At the rev-vdW-DF2 level, Ni(CH2CHCH2) adsorbed on Al/Ni-terminated NiAl(110) precovered with 12.8 Al per nm² (0.94 nm² cell) shows a nearest-neighbour Ni_ads–Al_surf distance of 2.49 Å, a nearest-neighbour C_ads–Al_surf distance of 2.04 Å, a r(Ni–C) within the adsorbate of 2.23 Å, a largest C-H bond length inside the adsorbate of 1.10 Å and a r_max(C–C), adsorbate-internal bonds of 1.45 Å. At the harmonic transition-state theory on rev-vdW-DF2 level, Ta(NH2)I2* → Ta(NH)I2* + H* on the N-terminated ε-TaN(10-11) surface (remark: this method missed its lab check on barriers) shows a log10(k_f/s⁻¹) at 200 °C of 7.6, a log10(k_f/s⁻¹) at 300 °C of 8.5, a log10(k_f/s⁻¹) at 400 °C of 9.1 and a log10 of the reverse reaction rate per site in s⁻¹ at unit coverages and 300 °C of -5.0. At the r²SCAN with HSE06 band edges level, an interstitial P atom in tetragonal ordered Ge0.25Si0.75 in #115 (alloy with an ordered atomic arrangement) (remark: a lower state may be missing; a charge may not be stable; such peaks were too low in GaN; this method missed its lab check on levels) shows a luminescence band maximum for radiative capture of an electron by the defect with charge +1 of 0.35 eV. According to rev-vdW-DF2, *AlClI2 → *AlI2 + *Cl on the Al/Co-terminated CoAl(110) facet (remark: this method puts whole depositions too far uphill; an adsorbate has partly split; a bond is so stretched that an adsorbate may be little more than its pieces) has a reaction energy for separately adsorbed reactants and products of 0.19 eV. At the transition-state theory on ωB97M-V//r²SCAN+rVV10 level, the etch step (*O)SiF3 + *Si-F → *O-*Si + SiF4(g) (SiF4 leaving, with a neighbour's F; once the site has reacted with 2 HF) on α-cristobalite SiO2(101) slab with a surface concentration of 4.9 F atoms per nm² (periodic surface cell, 1.63 nm² in area) (remark: r2SCAN+rVV10 missed its lab check on barriers; a lower path may exist) shows a log10[k(25 °C)/s⁻¹] for crossing the barrier of -38.6, a log10[k(250 °C)/s⁻¹] for crossing the barrier of -16.9 and a log10[k(600 °C)/s⁻¹] for crossing the barrier of -5.4. At the DLPNO-CCSD(T)/CBS//B3LYP-D4 plus ωB97M-V/SMD solvation level, the formation of Hf(OH)3(OOH) and Hf(OH)4 from H2O2 and Hf(OH)3(OHf(OH)3) in an aqueous medium (1 M undissociated species in pure water, implicit solvent only) (remark: checked against only a few measurements) shows a reaction free energy at 25 °C of 5.5 kJ/mol. According to transition-state theory with Eckart tunneling on r²SCAN-D4//ωB97X-D3(BJ), the gas-phase ligand-exchange reaction B(CH3)3 + SiH2Cl2 → BCl(CH3)2 + SiH2ClCH3 (remark: not checked against measurements) has a log10(k_∞/cm³ molecule⁻¹ s⁻¹) at 100 °C of -38.6, a log10(k_∞/cm³ molecule⁻¹ s⁻¹) at 200 °C of -33.6, a log10(k_∞/cm³ molecule⁻¹ s⁻¹) at 300 °C of -30.4 and a log10(k_∞/cm³ molecule⁻¹ s⁻¹) at 400 °C of -28.0. According to B2GP-PLYP-D3(BJ)//ωB97X-D3(BJ), the gas-phase dissociative ionization e⁻ + SiMe2(NEtMe) → SiMe2⁺ + NEtMe + 2 e⁻ (remark: not checked against measurements) has a thermodynamic energy threshold E_thr at 0 K of 10.57 eV. At the r²SCAN+rVV10//rev-vdW-DF2 level, the reaction Cu(hfac)2* → Cu(hfac)* + hfac* on Al-terminated θ-CuAl2(001) precovered with 1.1 hfac per nm² (1.83 nm² cell, hfac: hexafluoroacetylacetonate) (remark: the same calculation in rev-vdW-DF2 missed its lab check on clean surfaces' barriers; the surface itself rearranges; the layer rearranges into a higher form than its reference, and a lower one may exist; only an estimate, as no saddle converged) shows a forward activation barrier from the adsorbed reactant of 0.07 eV. At the RPBE//r²SCAN+rVV10 level, the reaction SiHCl2* → SiHCl* + Cl* (decomposition of an adsorbed fragment; the group's Cl moves to a surface Ge atom that is three or more bonds from its site, and its Si atom bonds to a surface Ge atom that is two bonds from its site) at the two atoms of one dimer (Ge-SiHCl2 and Ge-H) on otherwise clean 1 ML Ge/Si(001)-(2×1) (slab model with a 2.36 nm² lateral cell) (remark: not checked against measurements; a state with two lone dangling bonds may have a lower, spin-polarized form) shows a reaction energy ΔE of 0.68 eV. According to r²SCAN+rVV10, single Hf atom on a freestanding h-BN sheet, one layer thick, with one B atom removed (remark: not checked against measurements; leaving the opening costs more) has an energy barrier for passing through the monolayer from the landing site of 2.18 eV. At the DD-RSH-CAM level, interstitial Mo in tetragonal BaTiO3 in P4mm (remark: the perfect host is probably unstable at 0 K; a lower state may be missing; less sure for a partly filled d or f shell; this method missed its lab check) shows a transition level (5+/4+) above E_v of 2.23 eV, a transition level (5+/4+) below E_c of 2.13 eV, a transition level (4+/3+) above E_v of 2.54 eV, a transition level (4+/3+) below E_c of 1.81 eV, a triple donor level (3+/2+) above E_v of 2.90 eV and a triple donor level (3+/2+) below E_c of 1.46 eV.